formula	symmetry	case	method	remark	result
Y5Sn3	I4/mcm	(101) surface, 10.8 Å film	PBEsol	-	work function 3.39 eV
Ga3Al5P8 (gallium aluminum phosphide)	Amm2	neutral V(P) (site 6 of 6), supercell of 32 atoms	HSE06	-	calculated gap between filled and empty levels 0.000 eV; largest spin moment on one atom 0.068 μB
Y8Ge3PS4	R-3m	neutral Y interstitial, 32-atom cell, from the pure elements	r2SCAN+SOC	-	formation energy 4.36 eV
intermetallic Ag5Al	P4/mmm	neutral V(Ag) (site 2 of 3), supercell size: 24 atoms, chemical potential limit: Ag-rich	r2SCAN+D3(BJ)	-	formation energy 0.95 eV
SrAg2SbAs	P4/nmm	(100) surface, 9.2 Å slab	HSE06	-	calculated band gap 0.00 eV
intermetallic Fe3Pd2Pt2Ni2	Cm	-	r²SCAN	-	density 12.32 g/cm³; mean distance to the nearest neighbour 2.582 Å; lattice constant a 8.275 Å; lattice constant b 3.823 Å; lattice constant c 7.915 Å; β of the conventional cell 107.1 °
K2NiF4-type Ba2ZrO4	-	Ca(Zr), site fraction 1/5	r²SCAN	-	net spin moment of the cell 2 μB; largest spin moment on one atom 0.386 μB
intermetallic RuCu2Al3	P4/mmm	neutral C(i), supercell of 24 atoms	r2SCAN+SOC	-	density of states within about 0.4 eV of the Fermi level 0.212 states/eV per atom
intermetallic Sc3CoZn2	P4/mmm	(110) surface, 6.8 Å slab	r²SCAN	-	magnetic moment 0.05 μB/atom
YSI	-	Br substituting for S in a sheet, 1 in 12	LDA	doubtful: it includes the strain energy of another functional's geometry	substitution energy 1.11 eV
sodium tin bromide	-	Cl(Br) (next to 3 Na and 3 Sn) in a sheet, site fraction 1/12	r2SCAN+D3(BJ)+SOC	-	ionization potential 6.48 eV
Cd2SeTe	Pmn2_1	(100) surface, 8.9 Å slab	r²SCAN	-	mean distance to the nearest neighbour 2.661 Å; distance between the film's outermost nuclei 7.446 Å; shortest distance between two atoms 2.600 Å
MgTaGe (magnesium tantalum germanide)	-	slab model of the (001) surface, roughly 14 angstroms thick, using the ordered phase's crystallographic axes, outermost magnesium atoms replaced by indium	PBEsol+SOC	-	density of states within about 0.2 eV of the Fermi level 0.566 states/eV per atom
Nb5Te4 (niobium telluride)	I4/m	-	optB88-vdW	-	density of states within about 0.4 eV of the Fermi level 0.649 states/eV per atom
Ti2RhNiSb2	R3m	-	PBEsol+DMFT	-	largest lasting moment of a d shell in the paramagnet 0.365 μB; largest instantaneous moment of a d shell 1.661 μB; mass enhancement of the quasiparticles 1.214
15R-silicon carbide	-	Re(Si) (site 4 of 5), site fraction 1/35	PBEsol	-	substitution energy 4.96 eV